First-principles data

Crystal & Symmetry & Case & Functional & Remark & Result \\
\hline
Ta3N5 & Cmcm & interstitial As, in the growth that favours it most, with chemical potentials relative to the elements of 0 eV for As & r2SCAN with HSE06 band edges & a lower state may be missing; the defect may not keep this charge in a larger cell; not checked against measurements & formation energy at the VBM for charge state -2 8.55 eV \\
magnesium aluminum oxide spinel & - & substitutional Cr on the Mg site, Δμ$_{i}$ = 0 for all elements, relative to the elemental phases & HSE06 hybrid DFT & a hybrid suits this metal reservoir poorly; not checked against measurements & formation energy at the VBM for charge state -1 9.08 eV \\
ordered Ga$_{0.125}$Al$_{0.875}$N & Cm & substitutional Ru on the Al site, ordered alloy, Wyckoff 4b, NN: 4 N, d$_{avg}$ = 1.89 Å, Δμ$_{i}$ = 0 vs. pure elements & HSE06 hybrid DFT & a hybrid suits this metal reservoir poorly; not checked against measurements & formation energy at the VBM for charge state -2 14.07 eV \\
bixbyite indium(III) oxide & Ia$\bar{3}$ & substitutional Si on the In site, 8a site, 6-fold coordinated by O, average neighbour distance 2.18 Å, at the chemical potentials giving the lowest formation energy, μ_Si = -3.03 eV and μ_In = -0.02 eV referenced to the elements & r2SCAN with HSE06 band edges & not checked against measurements & formation energy at the VBM for charge state +1 -1.24 eV; energy of defect formation with the Fermi level at the gap centre 0.06 eV \\
2H-molybdenum disulphide & P6$_{3}$/mmc & interstitial P, dopant-favourable growth limit, μ_P − μ_P(elemental) = 0 eV & r2SCAN+rVV10 with HSE06 band edges & a lower state may be missing; not checked against measurements & formation energy at the VBM for charge state +1 3.56 eV; formation energy at the VBM for charge state -1 3.63 eV; energy of defect formation with the Fermi level at the gap centre 2.89 eV \\
monoclinic hafnia & - & substitutional Ni on the Hf site, best-case growth conditions for incorporation, μ_Ni = -1.31 eV and μ_Hf = -9.21 eV with the elemental standard states as zero & r2SCAN with HSE06 band edges & an unsure finite-size correction; not checked against measurements & formation energy at the VBM for charge state -4 16.92 eV \\
tausonite (STO) & - & substitutional Zr on the Sr site, best-case growth conditions for incorporation, μ_Zr = -1.88 eV and μ_Sr = -2.26 eV with the elemental standard states as zero & r2SCAN with HSE06 band edges + a hydrogenic model with r2SCAN's band mass & not checked against measurements & formation energy at the VBM for charge state +1 -2.08 eV; formation energy at the VBM for charge state 0 1.25 eV \\
diamond cubic silicon & Fd$\bar{3}$m & substitutional H, best-case growth conditions for incorporation, μ_H = -0.71 eV and μ_Si = 0 eV with the elemental standard states as zero & r2SCAN with HSE06 band edges & not checked against measurements & formation energy at the VBM for charge state 0 4.07 eV; formation energy at the VBM for charge state -1 4.98 eV; formation energy at the VBM for charge state -2 6.17 eV; energy of defect formation with the Fermi level at the gap centre 4.07 eV \\
ferroelectric SBT & - & substitutional Zn on the Ta site, best-case growth conditions for incorporation, μ_Zn = -2.18 eV and μ_Ta = -8.93 eV with the elemental standard states as zero & r2SCAN with HSE06 band edges & not checked against measurements & formation energy at the VBM for charge state +3 1.91 eV; formation energy at the VBM for charge state +2 1.87 eV; formation energy at the VBM for charge state +1 2.70 eV; formation energy at the VBM for charge state 0 3.60 eV; formation energy at the VBM for charge state -3 7.21 eV; energy of defect formation with the Fermi level at the gap centre 1.56 eV \\
polar orthorhombic zirconium dioxide & - & substitutional Ru on the Zr site, Δμ$_{i}$ = 0 for all elements, relative to the elemental phases & HSE06 hybrid DFT & a hybrid suits this metal reservoir poorly; not checked against measurements & formation energy at the VBM for charge state -1 11.52 eV; formation energy at the VBM for charge state -2 15.34 eV; formation energy at the VBM for charge state -4 24.38 eV \\
β-Si3N4 & P63/m & In on Si's site, in the growth that favours it most, with chemical potentials relative to the elements of 0 eV for In and -1.6 eV for Si & r2SCAN with HSE06 band edges + a polaron self-interaction correction & not converged with the cell's size; not checked against measurements & formation energy at the VBM for charge state 0 4.23 eV \\
2H-molybdenum ditelluride & P6$_{3}$/mmc & interstitial C, dopant-favourable growth limit, μ_C − μ_C(elemental) = 0 eV & r2SCAN+rVV10 with HSE06 band edges & a lower state may be missing; not converged with the cell's size; not checked against measurements & formation energy at the VBM for charge state -2 5.18 eV \\
wurtzite indium(III) nitride & P6$_{3}$mc & interstitial Mg, μ_Mg − μ_Mg(elemental) = -1.4 eV & r2SCAN with HSE06 band edges + a hydrogenic model with r2SCAN's band mass & an unsure finite-size correction; a lower state may be missing; not checked against measurements & formation energy at the VBM for charge state +1 0.21 eV; formation energy at the VBM for charge state 0 0.88 eV \\
sphalerite zinc telluride & - & substitutional C on the Zn site, best-case growth conditions for incorporation, μ_C = 0 eV and μ_Zn = -1.07 eV with the elemental standard states as zero & r2SCAN+rVV10 with HSE06 band edges & an unsure finite-size correction; not checked against measurements & formation energy at the VBM for charge state -3 9.80 eV; formation energy at the VBM for charge state -4 13.03 eV \\
4H-SiC & P63mc & Zr on Si's site, on the 2a site with 4 C neighbours at a mean 1.88 Å, in the growth that favours it most, with chemical potentials relative to the elements of -2.01 eV for Zr and -0.59 eV for Si & r2SCAN with HSE06 band edges & the defect may not keep this charge in a larger cell; not checked against measurements & formation energy at the VBM for charge state -1 6.78 eV \\
tetragonal magnesium fluoride & - & substitutional P on the F site, Δμ$_{i}$ = 0 for all elements, relative to the elemental phases & HSE06 hybrid DFT & not checked against measurements & formation energy at the VBM for charge state 0 10.29 eV; formation energy at the VBM for charge state -1 16.96 eV; formation energy at the VBM for charge state -2 24.73 eV \\
zinc-blende GaAs & F-43m & interstitial Mo, in the growth that favours it most, with chemical potentials relative to the elements of -0.13 eV for Mo & r2SCAN with HSE06 band edges & a lower state may be missing; the defect may not keep this charge in a larger cell; not checked against measurements & formation energy at the VBM for charge state -1 6.12 eV \\
2H-tungsten diselenide & - & substitutional Ni on the W site, best-case growth conditions for incorporation, μ_Ni = -0.5 eV and μ_W = -1.26 eV with the elemental standard states as zero & r2SCAN+rVV10 with HSE06 band edges & a lower state may be missing; an unsure finite-size correction; not checked against measurements & formation energy at the VBM for charge state -4 8.29 eV \\
In4AsP3 & P-43m & Cl on P's site, an ordered alloy, in the growth that favours it most, with chemical potentials relative to the elements of -2.02 eV for Cl and -0.7 eV for P & r2SCAN+rVV10 with HSE06 band edges & not checked against measurements & formation energy at the VBM for charge state +2 -0.37 eV; formation energy at the VBM for charge state 0 1.58 eV; energy of defect formation with the Fermi level at the gap centre 0.77 eV \\
zinc-blende Ge$_{0.5}$Si$_{0.5}$ & - & substitutional K on the Ge site, best-case growth conditions for incorporation, μ_K = -0.58 eV and μ_Ge = 0 eV with the elemental standard states as zero & r2SCAN with HSE06 band edges & not converged with the cell's size; not checked against measurements & formation energy at the VBM for charge state -1 5.88 eV; energy of defect formation with the Fermi level at the gap centre 5.33 eV \\
β-gallium(III) oxide & - & interstitial Fe, dopant-favourable growth limit, μ_Fe − μ_Fe(elemental) = 0 eV & r2SCAN with HSE06 band edges & a lower state may be missing; an unsure finite-size correction; not checked against measurements & formation energy at the VBM for charge state +5 -5.73 eV; formation energy at the VBM for charge state +4 -5.73 eV; formation energy at the VBM for charge state +3 -5.18 eV; energy of defect formation with the Fermi level at the gap centre 1.12 eV \\
bromellite (beryllia) & - & substitutional Ge on the Be site, best-case growth conditions for incorporation, μ_Ge = 0 eV and μ_Be = -3.18 eV with the elemental standard states as zero & r2SCAN with HSE06 band edges & an unsure finite-size correction; not checked against measurements & formation energy at the VBM for charge state +2 -4.70 eV; formation energy at the VBM for charge state -3 29.07 eV; energy of defect formation with the Fermi level at the gap centre 4.86 eV \\
ordered PbZr$_{0.5}$Ti$_{0.5}$O$_{3}$ & R3m & interstitial F, Δμ$_{i}$ = 0 for all elements, relative to the elemental phases & HSE06 hybrid DFT & a lower state may be missing; the guest may have taken a host atom's site; not checked against measurements & formation energy at the VBM for charge state +1 -2.08 eV \\
α-SnO & P4/nmm & interstitial Na, in the growth that favours it most, with chemical potentials relative to the elements of -1.54 eV for Na & r2SCAN+rVV10 with HSE06 band edges + a hydrogenic model with r2SCAN's band mass & an unsure finite-size correction; a lower state may be missing; not checked against measurements & formation energy at the VBM for charge state 0 2.63 eV \\